DFT results

formula & symmetry & system & method & remark & result \\
\hline
alpha-quartz SiO2 & P3221 & Al on Si's site next to N on O's site, charge 0, C1 symmetry, local vibrational mode: the only one, mainly a stretch of Si-N, in a phonon gap & HSE06 at r²SCAN's lattice & its lab check passed, but had no case like this; may lie within the host's longitudinal optical band & vibrational frequency in the harmonic approximation 877 cm-1 \\
diamond cubic Si & Fd-3m & Al on Si's site next to interstitial C, charge 0, C2v symmetry, local vibrational mode: the highest of 3 & HSE06 at r²SCAN's lattice & - & harmonic vibrational frequency (64-site supercell, single k-point) 970 cm-1 \\